Computed values

1. orthorhombic SrGe2O5 (Cmce, No. 64): r2SCAN net spin moment 0.00 μB/atom
2. CaSnSiO5 (C2/c): r2SCAN net spin moment 0.00 μB/atom
3. monoclinic Ge3MoO6 (C2/c, No. 15): r²SCAN+rVV10 net spin moment 0.00 μB/atom
4. triclinic ScV15O24 (P1, No. 1): r²SCAN+U net spin moment 0.00 μB/atom
5. BaTi4Se8 (R-3m): r²SCAN+rVV10 (remark: the magnetic order is undecided) net spin moment 0.15 μB/atom
6. monoclinic YTa3O9 (P2_1/m, No. 11): r²SCAN+rVV10 net spin moment 0.00 μB/atom
7. orthorhombic Tb5Ru2Te2 (Cmcm, No. 63): r2SCAN (remark: 4f moments left out) net spin moment 0.00 μB/atom
8. ilmenite-type ZnTiO3: r²SCAN+rVV10 net spin moment 0.00 μB/atom